DFT results

r2SCAN run on YbCuW2O8 (P2/c), at 300 K finished: grain-interior phonon thermal conductivity parallel to a at 100 nm grain size = 2.4 W/(m·K), b-axis lattice thermal conductivity of a single 100 nm grain = 0.88 W/(m·K), lattice thermal conductivity along the c axis within a single 100 nm grain = 1.6 W/(m·K)
r²SCAN+U run on β-MnTe₂O₅, at 300 K finished: grain-interior phonon thermal conductivity parallel to a at 100 nm grain size = 1.7 W/(m·K), b-axis lattice thermal conductivity of a single 100 nm grain = 1.3 W/(m·K), lattice thermal conductivity along the c axis within a single 100 nm grain = 1.5 W/(m·K)
r2SCAN run on KCrP₂S₇ (#5), at 300 K finished: grain-interior phonon thermal conductivity parallel to a at 100 nm grain size = 1.2 W/(m·K), b-axis lattice thermal conductivity of a single 100 nm grain = 0.64 W/(m·K), lattice thermal conductivity along the c axis within a single 100 nm grain = 0.26 W/(m·K)
r2SCAN run on Hf2FePtSb2 (I-42d), at 300 K finished: grain-interior phonon thermal conductivity parallel to a at 100 nm grain size = 5.7 W/(m·K), b-axis lattice thermal conductivity of a single 100 nm grain = 5.7 W/(m·K), lattice thermal conductivity along the c axis within a single 100 nm grain = 5.0 W/(m·K)